Compound, Space group, Case, Functional, Remark, Result
ZrMo₂ Laves phase, -, "Hf at the Zr position, substituted fraction x = 1/8", PET-OMat-S (machine-learned potential), -, substitution energy -0.1 eV
C, -, "substitutional P in a sheet, substituted fraction x = 1/32", HSE06 hybrid DFT, doubtful: the result may have an error that comes from the set-up or the analysis, largest spin moment on one atom 0.106 μB
ZnHgB4C2Si2, Pm, -, DFT (PBEsol), -, mean distance from Hg to its 2 nearest neighbours 2.185 Å; mean distance from Zn to its 2 nearest neighbours 1.985 Å
trigonal GeSi₅, "P3m1, #156", "Ga at the Ge position (site 2 of 2), substituted fraction x = 1/6", DFT (PBE), -, calculated gap between filled and empty levels 0.000 eV
Ti2HfCN2, P3m1, "neutral N vacancy (next to 3 Hf and 3 Ti), 24-atom cell", DFT (PBEsol), -, mean outward shift of the defect site's first shell of neighbours 0.058 Å; largest shift of a host atom 0.088 Å
orthorhombic NiGe, Pnma, "(100) surface, 10.6 Å film", DFT (PBE), -, density of states within about 0.2 eV of the Fermi level 0.439 states/eV per atom
orthorhombic Ga₃AlAs₃Sb, "Pmm2, #25", -, PBE+D3, -, volume 25 Å³ per atom
Si₃AsP₂, -, sheet, PBE+D3(BJ), doubtful: it includes the strain energy of another functional's geometry, energy of mixing from SiP and SiAs as such sheets 5.212 meV/atom
tetragonal CdTeMoO₆, "P4̄2₁m, #113", -, TPSS, doubtful, hole mass (harmonic mean over directions) 1.805 m_e
ScBN2, C2/m, "(100) surface, 10.1 Å film", DFT (PBE), -, mean distance to the nearest neighbour 1.647 Å; distance between the film's outermost nuclei 8.796 Å; shortest distance between two atoms 1.416 Å
θ-TaN, -, "(112̄0) surface, 10.2 Å thick film", DFT (PBEsol), -, surface energy 3.5 J/m²
rhombohedral Ge₄Se₃S, "R3m, #160", -, rVV10, -, hole mass (harmonic mean over directions) 0.202 m_e; shear modulus (Hill average) 22.09 GPa; Young's modulus (Hill average) 55.60 GPa; elastic constant C11 90.35 GPa; elastic constant C12 27.12 GPa; elastic constant C13 26.27 GPa
tetragonal Al₂NP, "P4̄m2, #115", "(100) surface, 8.9 Å thick film", PBEsol+D3, doubtful: it includes the strain energy of another functional's geometry, surface energy 1.3 J/m²
trigonal Sn₂GeSi, "P3m1, #156", "neutral vacant Sn site (site 3 of 4), 32-atom supercell, referenced to the pure elements", DFT (PBEsol), -, formation energy 2.5 eV
IrCu, P-6m2, "neutral Cu vacancy, 36-atom cell, Ir-rich", DFT (PBEsol), -, formation energy 1.6 eV
Li2NiW2O8, P-1, "neutral W vacancy, 26-atom cell", DFT (PBE), -, mean outward shift of the defect site's first shell of neighbours 0.289 Å; largest shift of a host atom 0.455 Å